## La$_2$Bi$_2$O$_4$I$_3$Br (I4mm, No. 107)
vdW-DF-C09 results
remark: doubtful: it includes the strain energy of another functional's geometry
energy of mixing from LaBiO2I2 and LaBiO2Br2 in the P4mm structure: 15.52 meV/atom